Calculated properties

Q: What does r2SCAN on r2SCAN+rVV10 geometries give for a surface Mo atom (bonded to 10 Mo, and to 2 C of the adsorbate; level with the adsorbate-free surface's top heavy atom; one of 2 alike) beside intact adsorbed pyrrole on adsorbate-free Mo(110) (coverage 0.89 per nm²)?
A: The Bader charge of Mo (ground state) is 0.26 e and the Bader charge of Mo (with the core hole, counting its charge) is -0.21 e.